Simulation summary

anatase TiO2 (No. 141), under biaxial strain of +1.6% in the (001) plane, other dimensions fixed | DFT-LDA | E_strain: 9.366 meV atom⁻¹ | average in-plane normal stress (+ tensile, − compressive): 8.150 GPa
Ge2N2O (Cmc21), -0.8% biaxial strain in the (001) plane | DFT (PBEsol) | frequency of the lowest Γ-point optical mode (negative values denote imaginary frequencies): 135.6 cm^-1 | mean electronic dielectric constant ε_∞: 4.167 | n_avg (long-wavelength limit, mean over directions): 2.041; vs observed: Ge2N2O (phase not stated): refractive index = 1.8 (film, GeO2 layer nitrided by long ammonia anneal)
orthorhombic LaAgGa2Al (No. 44) | DFT (PBEsol) | intrinsic resistivity at 300 K: 21.9 μΩ-cm
tetragonal SrTaNO2 (No. 99) | r2SCAN meta-GGA | volume: 13.5 Å^3/atom
trigonal CaAl2C2 (No. 164) | PET-OMat-S+D3(BJ) (machine-learned potential) | E_f: -0.30 eV atom⁻¹
Sr3PdAs4 (Immm) | r2SCAN meta-GGA | unit-cell parameter a: 4.785 Å | cell parameter along the b axis: 5.825 Å | unit-cell edge length c: 15.65 Å | density: 5.092 g/cc | mean NN distance: 2.753 Å | shortest bond length from Pd to its first coordination sphere: 2.507 Å
rhombohedral Cd2In2O5 (No. 160) | HSE06 hybrid DFT | volume: 14.6 Å^3/atom
monoclinic Ba3SrHf2S8 (No. 5) | DFT (PBEsol) | volume: 29.0 Å^3/atom
TaAlAg4 (F-43m) | r2SCAN meta-GGA | E_f: 0.55 eV atom⁻¹
rhombohedral Ti4Pt (No. 166) | DFT-LDA (remark: doubtful: it includes the strain energy of another functional's geometry) | E_f: -0.45 eV atom⁻¹
V2Pt3Zn (P4/mmm), -1.5% uniaxial strain along [001] | PBEsol+DMFT | max. long-lived d moment (PM state): 0.431 μ_B | maximum instantaneous local moment of a d shell: 1.958 μ_B | mass enhancement m*/m: 1.383
tetragonal CuIn2AsSe2 (No. 119), (001) plane strained biaxially by -1.5% | PBEsol+SOC (remark: without LO-TO splitting) | maximum zone-center phonon frequency (no LO-TO splitting): 225 cm^-1
tetragonal Ti4Ir (No. 87) | DFT (PBEsol) | volume: 15.5 Å^3/atom
tetragonal Mo5W (No. 123), same cell size and shape as Ta5W | DFT (PBEsol) | bulk resistivity × MFP, c direction: 7.623 10⁻¹⁶ Ω m²
trigonal Pt2Se3Te (No. 156), +2% strain along [1-100], no Poisson relaxation | HSE06+D3(BJ) | theoretical band-gap energy: 0.00 eV
orthorhombic TaWTi2C4 (No. 25) | LAK | volume: 11.1 Å^3/atom
cubic TaOs2In (No. 225) | r2SCAN meta-GGA | volume: 16.2 Å^3/atom
HfNb2Pt (P42/mmc) | r2SCAN meta-GGA | density: 12.94 g/cc | mean NN distance: 2.684 Å | unit-cell parameter a: 5.203 Å | unit-cell edge length c: 5.304 Å | mean Hf-site bond distance (CN = 14): 3.041 Å
orthorhombic Li2BaSrP2 (No. 44) | DFT (PBEsol) | S-wave velocity of the polycrystalline material: 3.070 km/s | Debye temperature derived from elastic moduli: 353.9 K | harmonic average of the effective mass of holes over crystal directions: 0.255 m_e
rhombohedral CsKBrI (No. 160), -1% [0001] uniaxial strain | DFT (PBEsol) | theoretical E_g^dir: 3.844 eV
orthorhombic YZrPd2 (No. 38) | r2SCAN meta-GGA | volume: 20.5 Å^3/atom
monoclinic Al3Sb2As (No. 8) | HSE06 hybrid DFT (remark: doubtful: it includes the strain energy of another functional's geometry) | E_f: -0.37 eV atom⁻¹
monoclinic CaGaAlSe2S2 (No. 4), (010) plane strained biaxially by +1.6% | r2SCAN meta-GGA (remark: doubtful: two programs disagree under PBEsol) | shortest bond length from Ga to its first coordination sphere: 2.275 Å
tetragonal AgBr (No. 136) | r2SCAN meta-GGA | E_f: -0.50 eV atom⁻¹; vs observed: AgBr (Fm-3m): formation enthalpy = -100.37 kJ/mol (298 K)
cubic TiRuAl2 (No. 216), (001) plane strained biaxially by +1.2% | DFT (PBEsol) | volume: 14.2 Å^3/atom
Na5CuSbAs (R3m) | optPBE-vdW | theoretical E_g^dir: 0.572 eV
trigonal SrZnO2 (No. 152) | vdW-DF-cx | CBM effective mass: 0.35 m_e
monoclinic YBi3S4Se2 (No. 6) | DFT-LDA (remark: doubtful: it includes the strain energy of another functional's geometry) | mixing energy relative to Bi2S2Se and Y2S2Se in the R-3m structure: 4.646 meV atom⁻¹
tetragonal Rb2CdF2Br2 (No. 139) | r2SCAN meta-GGA | E_f: -2.27 eV atom⁻¹
tetragonal TaNi2Si2 (No. 139) | MACE-MPA-0 (machine-learned potential) | stiffness matrix element C44: 71.45 GPa | VRH Poisson's ratio: 0.373 | longitudinal wave speed c_L in a polycrystal: 4.955 km/s | S-wave velocity of the polycrystalline material: 2.228 km/s | Debye temperature derived from elastic moduli: 320.3 K
cristobalite-type AlPO4 (No. 82), under biaxial strain of -3% in the (001) plane, other dimensions fixed | HSE06+BSE | binding energy of the first direct exciton: 1.511 eV | refractive index n at 589 nm with electron-hole interaction: 1.567; vs observed: unstrained AlPO4 (berlinite, P3121): refractive index = 1.524 (at 589 nm)
monoclinic CsLi2Au3Br6 (No. 12) | r2SCAN meta-GGA (remark: without LO-TO splitting) | maximum zone-center phonon frequency (no LO-TO splitting): 262 cm^-1